{"formula": "adsorbate-free β-Si3N4(0001)", "case": "C atom (in C10H29N5Ta; bonded to 3 H and N; C-N 1.51 Å; one of 2 alike) of reacted Ta(NMe2)5 (split into C8H23N4Ta (on N and Si), H (on N) and C2H6N (on Si)), coverage 0.67 per nm²", "xc": "PBEsol ΔSCF on r2SCAN+rVV10 geometries", "remark": "its lab check passed, but had no case like this; the surface is metastable, as it has a lower form; other products may be lower", "BE(C 1s) relative to E_vac of the surface prior to adsorption (single-line experimental calibration) [eV]": 290.34}
{"formula": "reaction Al(N(CH3)2)3* → Al(N(CH3)2)2* + N(CH3)2* on Al-terminated RuAl(100) precovered with 1.9 Me-amd per nm²", "case": "1.61 nm² cell, Me-amd: N,N'-dimethylacetamidinate", "xc": "rev-vdW-DF2", "remark": "this method missed its lab check on clean surfaces' barriers", "activation barrier relative to the adsorbed reactant [eV]": 0.84, "energy of the activated complex relative to the reactant in the gas phase [eV]": -1.80, "change in transition-state energy from the clean surface, with both energies relative to the gas [eV]": 0.37}
{"formula": "gaseous SnMeCl", "case": "name: chloro(methyl)tin", "xc": "binary-encounter-Bethe (BEB) theory on G0W0 levels//ωB97X-D3(BJ)", "remark": "not checked against measurements", "total electron impact ionisation cross-section at 70 eV [Å²]": 11.4, "total electron impact ionisation cross-section at 100 eV [Å²]": 10.6, "total electron impact ionisation cross-section at 200 eV [Å²]": 7.90, "total electron impact ionisation cross-section at 500 eV [Å²]": 4.41, "total electron impact ionisation cross-section at 1000 eV [Å²]": 2.61}
{"formula": "AlCu", "sg": "No. 12", "case": "N at a vacancy of Cu near Cu on Al's site, replacing one 4i Al atom whose nearest neighbor is Cu at 2.50 Å, cell with β = 125°", "xc": "r2SCAN", "remark": "not checked against measurements", "formation energy relative to that of interstitial N next to a vacancy of Al, vacancy on the 4i Al site whose nearest neighbor is Cu at 2.50 Å [eV]": -1.04}